First-principles data

hybrid DFT (HSE06) predicts that the (100) surface of ZrHfO4 in I-4m2 (8.0 Å film) has an EA of 2.27 eV.

PBE+D3(BJ) predicts that the (11-20) face of lanthanum oxyselenide (La₂O₂Se) in P-3m1 (4.0 Å thin film) has an EA of 1.91 eV.

DFT (LDA) predicts that the Cs₃HF₂ (001) surface in Immm (6.4 Å thin film) has an EA of 0.55 eV.

DFT-PBEsol predicts that the (110) surface of B2 KCl in Pm-3m (16.3 Å film) has an EA of 1.36 eV. As measured, KCl (Fm-3m) has an electron affinity of 0.4 eV.